DFT results

At the DFT (r2SCAN) level, Hf4Ti2Si3Ge (Amm2) shows a density of 9.276 g/cm³, a mean distance to the nearest neighbour of 2.586 Å, a lattice constant a of 3.714 Å, a lattice constant b of 9.641 Å, a lattice constant c of 9.665 Å and a mean distance from Si to its 9 nearest neighbours of 2.696 Å.